{"formula": "a-As₂Se₃", "case": "reaction As-Se + H2 → As-H + H-Se of one molecule with one As-Se bond, single site chosen for a low-energy product: bond length 2.52 Å, As under attack with 3 Se neighbors, departing Se with 2 As neighbors and a bond angle of 87°", "xc": "PBE0-D3(BJ) on r2SCAN+rVV10 geometries", "remark": "a learned potential made the glass", "computed zone-centre energy gap of the cell prior to the molecule's arrival [eV]": 2.62, "computed supercell band gap at Γ with the unreacted molecule nearby [eV]": 2.62, "computed gamma-point energy gap of the simulation cell at the TS geometry [eV]": 2.57, "computed Γ-point band gap of the product supercell [eV]": 2.57}
{"formula": "HfO₂:Ba (Pca2₁, 6.25% cation-site substitution, 3.12% of O sites vacant for charge balance)", "case": "(111) film, -2% biaxial strain, one Hf₃₀Ba₂O₆₂ SQS", "xc": "r2SCAN+rVV10", "average QTAIM atomic charge of Ba [e]": 1.52, "average QTAIM atomic charge of Hf [e]": 2.71, "average QTAIM atomic charge of O [e]": -1.36}
{"formula": "In-Zn-O in the amorphous phase (In:Zn at. ratio 2:1)", "case": "In atom (bonded to 6 O at 2.14 to 2.26 Å), sample 3, generated by quenching, no defect introduced", "xc": "HSE06 on r2SCAN geometries", "remark": "such values missed their lab check, which had only other elements; a learned potential made the glass", "C_Q (e²qQ/h) of ¹¹⁵In [MHz]": 159}
{"formula": "•In≡P2O dangling bond with an added F, near the HfO₂/InP(001) interface with In termination", "case": "within InP at 1.0 Å from interface 2, formed by HfO₂ and the lower InP(001) surface ending in a cation plane", "xc": "HISS", "remark": "one site in one model; shallow levels aren't counted; a lower structure may be missing; the passivant doesn't stay bonded at the defect; the defect moves or rebonds away from this site; its depth differs with its charge", "thermodynamically stable charge state for EF at the InP valence band maximum [e]": 2, "stable charge state for the Fermi level at the InP conduction band minimum [e]": 0.00}